Calculated properties

* NbS8Sn3 in #156, bromine at the sulfur position (site 3 of 8), 1 in 24: HSE06+D3(BJ) (remark: doubtful: the cells may differ in a second way, such as a distortion that only some of them made, so their differences needn't come from the stated change) substitution energy 0.56 eV
* Al2In3N8Sc3 in #156, zinc at the aluminum position (site 2 of 2), 1 in 4: r2SCAN+rVV10 substitution energy 4.65 eV
* wurtz-stannite Cu2HgS4Si, iron at the copper position, 1 in 8: PET-OMat-S (machine-learned potential) substitution energy 0.83 eV
* Ga3AlSb4 in P-4m2, Zn substituting for Ga (site 1 of 2), 1 in 12: HSE06 hybrid DFT substitution energy 0.70 eV
* Cu3Se4V in #215, zinc at the copper position, 1 in 12: r2SCAN+rVV10 (remark: doubtful: it includes the strain energy of another functional's geometry) substitution energy 0.05 eV
* Au6CuV in #47, zinc at the copper position, 1 in 4: HSE06 hybrid DFT (remark: doubtful: it includes the strain energy of another functional's geometry) substitution energy -0.51 eV
* OSe2SnY in #67, zirconium at the yttrium position, 1 in 6: HSE06+D3(BJ) (remark: doubtful: it includes the strain energy of another functional's geometry) substitution energy 0.11 eV
* ordered HgSe0.5Te0.5 in #156, phosphorus at the tellurium position (site 1 of 3), 1 in 9: GGA-PBEsol substitution energy 0.68 eV